Computed values

SiO2 film on (1-100)-oriented 4H-SiC, C atom (bonded to 1 H at 1.10 Å and 3 Si at 1.81 to 1.84 Å; bonded to the added H; 0.7 Å into the 4H-SiC from the interface) at interstitial H (charge -1; 1.7 Å into the 4H-SiC from the interface) in a stack by HSE06 hybrid DFT (remark: one small model of the interface) => ground-state IAO charge of C -0.94 e